Calculated properties

According to HSE06, a-InGaZnO4:O_i (at a site where it rests at charge 0 as a peroxide ion, with O bonded to Ga at 1.88 Å, Zn at 2.07 Å, and O bonded to Zn at 2.00 Å, Zn at 2.22 Å, Fermi level at the conduction band minimum, against ½O2) (remark: a learned potential made the glass; not checked against measurements, and a related check on crystals missed; one site in one model) has an E_form, charge state 0 of 1.17 eV. At the rev-vdW-DF2 level, atomic H on CO-precovered Rh(111) (5.7 CO/nm²) (1.57 nm² cell) (remark: this method missed its lab check on clean surfaces) shows a reaction energy of formation from gaseous H2 of -0.57 eV. At the RPBE//rev-vdW-DF2 level, CH2C(O)CHCO adsorbed on Ru(10-11) (remark: the same calculation in rev-vdW-DF2 missed its lab check) shows a formation energy w.r.t. CH4(g) + H2O(g) + H2(g) of 5.26 eV. According to optB88-vdW//rev-vdW-DF2, O(ads) on CoSi2(111) (Si termination, SiCl precoverage 5.4 nm⁻²) (1.12 nm² cell) (remark: the same calculation in rev-vdW-DF2 missed its lab check on clean surfaces) has an E_f (vs. H2O(g), H2(g)) of -0.22 eV and a weakening of adsorption relative to the clean surface (positive if weaker) of 0.02 eV. At the HSE06 level, interstitial H near the interface of amorphous Al2O3 on amorphous InGa3Zn2O8 (1.9 Å into the amorphous Al2O3 from interface 1, bonded to 1 O at charge +1, bonded to 1 Ga at charge -1, Fermi level at the VBM of amorphous InGa3Zn2O8, against H2 molecules) (remark: one site in one model; its depth differs with its charge; not checked against measurements) shows an E_form(q = -1) of 4.10 eV. At the r2SCAN level, a water interstitial (H2O or 2 OH) in amorphous In-Ga-Zn oxide of atomic ratio In:Ga:Zn = 4:1:1 (at a site beside a void where it rests at charge 0 as two hydroxyls, with O bonded to Ga at 1.86 Å, In at 2.19 Å, and O bonded to Zn at 2.10 Å, In at 2.25 Å, In at 2.27 Å, Fermi level at the conduction band minimum, against water vapour) (remark: a learned potential made the glass; not checked against measurements, and a related check on crystals missed; without dispersion; one site in one model) shows an E_form, charge state 0 of -1.04 eV. At the RPBE//rev-vdW-DF2 level, Hf(HN(CH3)2)(N(CH3)2)N adsorbed on Hf/N-terminated HfN(100) (remark: the same calculation in rev-vdW-DF2 missed its lab check; the program warned about an electronic state) shows a formation energy referenced to solid Hf and gas-phase CH4, NH3 and H2 of 3.22 eV. At the rev-vdW-DF2 level, SiCH3 adsorbed on Mo/Si-terminated tetragonal MoSi2(110) (remark: this method missed its lab check) shows a formation energy w.r.t. CH4(g) + SiH4(g) + H2(g) of -0.56 eV. At the RPBE//rev-vdW-DF2 level, atomic Mo adsorbed on Mo/N-terminated β-Mo2N(001) (remark: the same calculation in rev-vdW-DF2 missed its lab check) shows a formation energy with solid elemental Mo as reference of 2.14 eV. At the optB88-vdW//rev-vdW-DF2 level, CHNH adsorbed on RhSi(011) (MnP type, b < a < c setting) with Si termination (remark: the same calculation in rev-vdW-DF2 missed its lab check) shows a formation energy w.r.t. CH4(g) + NH3(g) + H2(g) of 1.26 eV. At the optB88-vdW//rev-vdW-DF2 level, SiH2F adsorbed on Ir(211) (remark: the same calculation in rev-vdW-DF2 missed its lab check; a pose with a barely broken bond is lower; some starts fell apart, so it may be short-lived) shows a formation energy w.r.t. HF(g) + SiH4(g) + H2(g) of -2.57 eV. According to DD-PBE0, a molecule of O2 occupying an interstice in an amorphous oxide of In and Zn in the atomic ratio 1:3 (mean over sites beside voids, Fermi level at the conduction band minimum, against O2 gas) (remark: a learned potential made the glass; not checked against measurements, and a related check on crystals missed; without dispersion) has an E_form, charge state 0 of 1.68 eV, an E_form, charge state -1 of 0.57 eV and an E_form, charge state -2 of -0.04 eV. According to RPBE//rev-vdW-DF2, SiHF surface species on a NiSi2(111) slab with silicon termination (remark: the same calculation in rev-vdW-DF2 missed its lab check) has a formation energy w.r.t. HF(g) + SiH4(g) + H2(g) of -0.98 eV. At the r2SCAN+rVV10//rev-vdW-DF2 level, Al(CH3CH(CH2)CH3)(acac) adsorbed on Al-terminated θ-CuAl2(001) (acac: acetylacetonate) (remark: the same calculation in rev-vdW-DF2 missed its lab check) shows a formation energy referenced to solid Al and gas-phase CH4, H2O and H2 of 5.03 eV. According to HSE06 (relaxed in HSE06), F on O's site in amorphous In-Ga-Zn oxide (In:Ga:Zn = 2:1:3) (at an O site originally bonded to Ga at 1.84 Å, Zn at 2.00 Å, Ga at 2.15 Å, In at 2.18 Å, Fermi level at the conduction band minimum, against ½F2 and ½O2) (remark: a learned potential made the glass; not checked against measurements; one site in one model) has an E_form, charge state +1 of -0.59 eV and an E_form, charge state -1 of 0.36 eV. At the HISS level, one added water molecule (whole or as two hydroxyls) in amorphous In-Zn oxide (In:Zn = 1:5) (mean over sites beside voids, Fermi level at the conduction band minimum, against water vapour) (remark: a learned potential made the glass; not checked against measurements, and a related check on crystals missed; without dispersion) shows a formation energy (charge 0, as two hydroxyls) of -1.26 eV and a formation energy (charge 0, as a whole molecule) of -0.24 eV. At the optB88-vdW//rev-vdW-DF2 level, CH2CH(CH)O_ads on molybdenum (321) (remark: the same calculation in rev-vdW-DF2 missed its lab check) shows a formation energy w.r.t. CH4(g) + H2O(g) + H2(g) of 1.43 eV. At the HISS level, interstitial hydrogen near the interface between amorphous HfO2 and the underlying amorphous InGaZnO4 (1.9 Å into the amorphous InGaZnO4 from interface 1, bonded to 1 O at charge +1, bonded to 1 O at charge -1, Fermi level at the VBM of amorphous InGaZnO4, against H2 molecules) (remark: one site in one model; the H stays a proton, with its electrons on the stack's own atoms; a charge may be bound only by the small cell; not checked against measurements) shows an E_form(q = 0) of 0.55 eV. At the HISS level, F on O's site in amorphous In-Ga-Zn oxide (In:Ga:Zn = 3:1:1) (at an O site originally bonded to Ga at 1.83 Å, In at 2.07 Å, In at 2.20 Å, Fermi level at the conduction band minimum, against ½F2 and ½O2) (remark: a learned potential made the glass; not checked against measurements; one site in one model) shows an E_form, charge state +1 of -0.78 eV. At the r2SCAN level, O at an interstitial site in amorphous In-Ga-Zn oxide (In:Ga:Zn = 1:3:6 at. ratio) (at a site where it rests at charge 0 as a peroxide ion, with O bonded to Zn at 1.92 Å, Zn at 1.95 Å, Zn at 2.24 Å, and O bonded to Zn at 1.98 Å, Zn at 2.10 Å, Fermi level at the conduction band minimum, against ½O2) (remark: a learned potential made the glass; not checked against measurements, and a related check on crystals missed; one site in one model; includes a lasting rearrangement of the glass) shows an E_form, charge state -2 of -0.79 eV. At the RPBE//rev-vdW-DF2 level, Al(CH3CH(CH2)CH3)(CH2CHCH2) adsorbed on Al/Ir-terminated IrAl(110) (remark: the same calculation in rev-vdW-DF2 missed its lab check) shows a formation energy E_f with respect to solid aluminum and gaseous CH4 and H2 of 5.28 eV. According to r2SCAN, the F_O defect in a-In-Ga-O (In/Ga = 3/1) (at an O site originally bonded to Ga at 1.93 Å, In at 2.14 Å, In at 2.16 Å, In at 2.27 Å, Fermi level at the conduction band minimum, against ½F2 and ½O2) (remark: a learned potential made the glass; not checked against measurements; one site in one model) has an E_form, charge state +1 of -0.99 eV. According to HISS, an interstitial N2 molecule in amorphous In-Ga oxide (In:Ga = 1:2) (at a site beside a void where it rests at charge 0 as an N2 molecule, with N bonded to In at 2.56 Å, and N bonded to no metal, Fermi level at the conduction band minimum, against N2 gas) (remark: a learned potential made the glass; not checked against measurements; without dispersion; one site in one model) has an E_form, charge state 0 of 1.80 eV. At the r2SCAN level, an O2_i molecule in a-In-Ga-Zn-O at an In:Ga:Zn atomic ratio of 10:1:1 (at a site beside a void where it rests at charge 0 as a triplet O2 molecule, with O bonded to In at 2.64 Å, and O bonded to no metal, Fermi level at the conduction band minimum, against O2 gas) (remark: a learned potential made the glass; not checked against measurements, and a related check on crystals missed; without dispersion; one site in one model) shows an E_form, charge state 0 of 1.03 eV and an E_form, charge state -1 of 0.75 eV. According to rev-vdW-DF2, Ti(cyclo[CCHCHCHCH]) adsorbed on Si-terminated TiSi(210) (axes b < c < a) (remark: this method missed its lab check) has a formation energy E_f with respect to solid titanium and gaseous CH4 and H2 of 4.65 eV. At the r2SCAN+rVV10//rev-vdW-DF2 level, CH3C(CH)CH3_ads on nickel (111) (remark: the same calculation in rev-vdW-DF2 missed its lab check) shows an E_f (vs. CH4(g), H2(g)) of 2.97 eV. At the RPBE//rev-vdW-DF2 level, Al(C2H5)(MeCp) adsorbed on Al/Sc-terminated Al3Sc(111) (remark: the same calculation in rev-vdW-DF2 missed its lab check) shows a formation energy E_f with respect to solid aluminum and gaseous CH4 and H2 of 8.78 eV. At the r2SCAN level, interstitial F in amorphous In2O3 (at a site where it rests at charge -1 as a fluoride ion, with F bonded to In at 2.15 Å, In at 2.19 Å, Fermi level at the conduction band minimum, against ½F2) (remark: a learned potential made the glass; not checked against measurements; one site in one model) shows an E_form, charge state -1 of -2.74 eV. According to rev-vdW-DF2, W((CH3)3CN)2(CH3NCH2)(N(CH3)2) adsorbed on Si-terminated tetragonal WSi2(112) (remark: this method missed its lab check) has a formation energy referenced to solid W and gas-phase CH4, NH3 and H2 of 7.50 eV. At the r2SCAN+rVV10//rev-vdW-DF2 level, Ti(HN(CH3)2)(N(CH3)2)2CpN adsorbed on N/Ti-terminated TiN(100) (remark: the same calculation in rev-vdW-DF2 missed its lab check) shows a formation energy referenced to solid Ti and gas-phase CH4, NH3 and H2 of 8.92 eV. According to rev-vdW-DF2, atomic Ni adsorbed on Al/Ni-terminated NiAl(110) precovered with 7.5 AlCl per nm² (0.94 nm² cell) (remark: this method missed its lab check on clean surfaces) has a formation energy with solid elemental Ni as reference of -0.62 eV and a weakening of adsorption relative to the clean surface (positive if weaker) of -1.58 eV. At the r2SCAN level, P_In defect near the interface between HfO2 and In-terminated InP(001) (3.6 Å into the InP from interface 1, the upper cation-terminated (001) face of InP against HfO2, at a site bonded to 4 P, Fermi level at the VBM of InP, against black P and tetragonal In) (remark: one site in one model; not checked against measurements) shows an E_form(q = 0) of 2.64 eV.